Simulation summary

Crystal & Symmetry & Case & Method & Remark & Result \\
\hline
HfNbPtSe6 & P3m1 & - & r2SCAN+rVV10 & - & DOS near E$_{F}$ (about ±0.2 eV) 0.292 states/eV per atom \\
HfGe & P6$_{3}$/mmc & wurtzite-type initial configuration & PBEsol & - & DOS near E$_{F}$ (about ±0.2 eV) 0.161 states/eV per atom; ħω_p (directional average) 2.173 eV; unscreened plasma energy in the basal plane 1.649 eV; intraband plasma frequency ω$_{p}$ (E ∥ c) 2.954 eV; bulk resistivity × MFP, directional mean 59.48 10⁻¹⁶ Ω m²; in-plane ρλ product 91.54 10⁻¹⁶ Ω m² \\
Gd$_{3}$YO & Pm-3m & external pressure of 0.5 GPa & PBEsol & - & DOS near E$_{F}$ (about ±0.2 eV) 1.121 states/eV per atom; electron spin polarization in an energy window around E$_{F}$ -22.18 %; largest atomic spin magnetic moment 6.885 μ_B \\
Pt2PdGe & Fmmm & - & optB88-vdW & doubtful: the average over energy may be far from the value at the Fermi level itself, and can even change the other way & DOS near E$_{F}$ (about ±0.2 eV) 0.207 states/eV per atom \\
ScRhCuSi & F-43m & fixed ScRhCuAl cell & PBEsol & - & DOS near E$_{F}$ (about ±0.2 eV) 0.537 states/eV per atom; average electron speed at the Fermi level 4.323 10⁵ m/s; ħω_p (directional average) 4.353 eV; bulk resistivity × MFP, directional mean 11.88 10⁻¹⁶ Ω m² \\
In$_{2}$AsN & P4/mmm & external pressure of 4 GPa & WC & - & DOS near E$_{F}$ (about ±0.2 eV) 0.433 states/eV per atom; average electron speed at the Fermi level 5.506 10⁵ m/s \\
CrCo$_{8}$ & I4/mmm & - & PBEsol & doubtful & DOS near E$_{F}$ (about ±0.2 eV) 1.252 states/eV per atom; electron spin polarization in an energy window around E$_{F}$ -54.53 %; isotropic shear modulus μ (Hill approximation) 127.0 GPa; aggregate Young's modulus Y (VRH) 321.4 GPa; elastic constant C$_{11}$ 435.6 GPa; elastic constant C$_{12}$ 64.73 GPa \\
VIr$_{2}$Zn & P4/mmm & biaxial ε$_{∥}$ = -1%, (001) plane & OFR2 & - & DOS near E$_{F}$ (about ±0.2 eV) 0.758 states/eV per atom; average electron speed at the Fermi level 4.958 10⁵ m/s; strain energy per atom 2.480 meV per atom; average in-plane stress (tensile positive) -2.528 GPa \\
CaCu$_{3}$Ge & P4mm & - & PBEsol & - & DOS near E$_{F}$ (about ±0.2 eV) 0.433 states/eV per atom; isotropic shear modulus μ (Hill approximation) 32.54 GPa; aggregate Young's modulus Y (VRH) 86.62 GPa; elastic constant C$_{11}$ 144.8 GPa; elastic constant C$_{12}$ 18.05 GPa; elastic constant C$_{13}$ 82.82 GPa \\
Pb$_{2}$SiGe$_{3}$ & Cm & external pressure of 6 GPa & LDA & - & DOS near E$_{F}$ (about ±0.2 eV) 0.038 states/eV per atom \\
InGa$_{2}$N$_{2}$As & Imm2 & biaxial ε$_{∥}$ = -0.75%, (001) plane & PBEsol & - & DOS near E$_{F}$ (about ±0.2 eV) 0.171 states/eV per atom; strain energy per atom 0.772 meV per atom; average in-plane stress (tensile positive) -1.047 GPa \\
Co$_{3}$Ag$_{2}$Cu$_{3}$ & P3m1 & - & r2SCAN & - & DOS near E$_{F}$ (about ±0.2 eV) 0.485 states/eV per atom; electron spin polarization in an energy window around E$_{F}$ -42.17 %; largest atomic spin magnetic moment 2.009 μ_B \\
CrSnO$_{2}$ & P6$_{3}$/mmc & biaxial ε$_{∥}$ = +1.5%, (11-20) plane & optB88-vdW+U & - & DOS near E$_{F}$ (about ±0.2 eV) 0.102 states/eV per atom; electron spin polarization in an energy window around E$_{F}$ 0.98 %; largest atomic spin magnetic moment 3.030 μ_B \\
GaAlAsBi & R3m & - & r2SCAN & - & DOS near E$_{F}$ (about ±0.2 eV) 0.043 states/eV per atom \\
Pb2CdSeTe2 & Imm2 & - & PBEsol & - & DOS near E$_{F}$ (about ±0.2 eV) 0.111 states/eV per atom \\
Ga$_{3}$AlN$_{3}$P & P3m1 & - & AM05+SOC & - & DOS near E$_{F}$ (about ±0.2 eV) 0.053 states/eV per atom \\
Sr$_{3}$AlO & Pm-3m & - & r2SCAN & - & DOS near E$_{F}$ (about ±0.2 eV) 0.890 states/eV per atom; ħω_p (directional average) 3.003 eV; bulk resistivity × MFP, directional mean 21.42 10⁻¹⁶ Ω m² \\
HfPdCuGa & F-43m & - & r2SCAN+rVV10 & - & DOS near E$_{F}$ (about ±0.2 eV) 0.331 states/eV per atom; average electron speed at the Fermi level 5.479 10⁵ m/s \\
Cu$_{3}$Ir$_{4}$Pb$_{2}$ & P-3m1 & - & r2SCAN & - & DOS near E$_{F}$ (about ±0.2 eV) 0.490 states/eV per atom \\
TiVGe & P4/nmm & - & LDA & - & DOS near E$_{F}$ (about ±0.2 eV) 0.561 states/eV per atom \\
Sr3Si5 & P-62m & - & LDA & - & DOS near E$_{F}$ (about ±0.2 eV) 0.381 states/eV per atom \\
MnP-type NiSi & Pnma & biaxial ε$_{∥}$ = +2%, (100) plane & MS-PBEl & - & DOS near E$_{F}$ (about ±0.2 eV) 0.248 states/eV per atom; average in-plane stress (tensile positive) 4.867 GPa \\
PbSc2RuO6 & R3 & +2% biaxial strain in the (0001) plane & PBEsol+SOC & - & DOS near E$_{F}$ (about ±0.2 eV) 0.466 states/eV per atom; largest atomic spin magnetic moment 1.363 μ_B; highest atom-resolved orbital moment m$_{L}$ in absolute value 0.076 μ_B \\
LaLuP$_{2}$ & P4/mmm & - & LDA & - & DOS near E$_{F}$ (about ±0.2 eV) 0.127 states/eV per atom \\